DFT results

With DFT (r2SCAN), we obtain for PmSc(BO3)2 [R-3] a shortest B–O bond length of 1.38 angstrom, a shortest Sc–O bond length of 2.11 angstrom and a shortest Pm–O bond length of 2.39 angstrom.
Calculations on CeAuBr6 [C2/m] with r2SCAN+rVV10 yield a shortest Au–Br bond length of 2.58 angstrom and a shortest Ce–Br bond length of 2.71 angstrom.
Calculations on PdAg4Au5 [P-1] with DFT (r2SCAN) yield a shortest Au–Au bond length of 2.85 angstrom, a shortest Ag–Ag bond length of 2.86 angstrom, a shortest Ag–Au bond length of 2.87 angstrom and a shortest Pd–Au bond length of 2.87 angstrom.
With DFT (r2SCAN), we obtain for AuCu₂Y₄Sb₈ [I-42m] a shortest Cu–Sb bond length of 2.65 angstrom, a shortest Au–Sb bond length of 2.76 angstrom, a shortest Sb–Sb bond length of 3.05 angstrom and a shortest Y–Sb bond length of 3.15 angstrom.
With DFT (r2SCAN), we obtain for Y2ZnGa2 [P4/mbm] a shortest Ga–Ga bond length of 2.60 angstrom, a shortest Zn–Ga bond length of 2.70 angstrom and a shortest Y–Ga bond length of 2.95 angstrom.
Calculations on NaFr₂Sb [P6₃/mmc] with r2SCAN+rVV10 yield a shortest Na–Sb bond length of 3.33 angstrom and a shortest Fr–Na bond length of 3.94 angstrom.
With r2SCAN+rVV10, we obtain for NpGaCsBr₆ [P312] a shortest Np–Br bond length of 2.77 angstrom, a shortest Ga–Br bond length of 3.03 angstrom and a shortest Cs–Br bond length of 3.54 angstrom.
With DFT (r2SCAN), we obtain for Ga₂PtPdCa [P4/nmm] a shortest Pt–Ga bond length of 2.47 angstrom, a shortest Pd–Ga bond length of 2.51 angstrom and a shortest Ca–Pt bond length of 3.20 angstrom.
Calculations on Zn₅Mg₅Ba₂ [Pmmm] with DFT (r2SCAN) yield a shortest Zn–Zn bond length of 2.64 angstrom, a shortest Mg–Zn bond length of 2.80 angstrom and a shortest Ba–Zn bond length of 3.42 angstrom.
With DFT (r2SCAN), we obtain for Na4MnSn3S8 [R-3m] a shortest Mn–S bond length of 2.61 angstrom, a shortest Sn–S bond length of 2.65 angstrom and a shortest Na–S bond length of 2.84 angstrom.
With DFT (r2SCAN), we obtain for HgRhS₂O₈ [P-1] a shortest S–O bond length of 1.44 angstrom, a shortest Rh–O bond length of 2.02 angstrom and a shortest Hg–O bond length of 2.67 angstrom.
Calculations on Yb2RhIrO6 [C2/m] with DFT (r2SCAN) yield a shortest Ir–O bond length of 2.00 angstrom, a shortest Rh–O bond length of 2.02 angstrom and a shortest Yb–O bond length of 2.22 angstrom.
With DFT (r2SCAN), we obtain for Mg14SnSb [P-6m2] a shortest Mg–Mg bond length of 3.13 angstrom, a shortest Mg–Sb bond length of 3.17 angstrom and a shortest Mg–Sn bond length of 3.17 angstrom.
Calculations on NaSeH [R3m] with DFT (r2SCAN) yield a shortest H–Se bond length of 1.47 angstrom and a shortest Na–Se bond length of 3.06 angstrom.
With r2SCAN+U, we obtain for RhMnNi₂O₆ [R3] a shortest Mn–O bond length of 1.91 angstrom, a shortest Ni–O bond length of 1.98 angstrom and a shortest Rh–O bond length of 1.98 angstrom.
Calculations on Fe₃Se₈ [R-3] with DFT (r2SCAN) yield a shortest Se–Se bond length of 2.36 angstrom and a shortest Fe–Se bond length of 2.54 angstrom.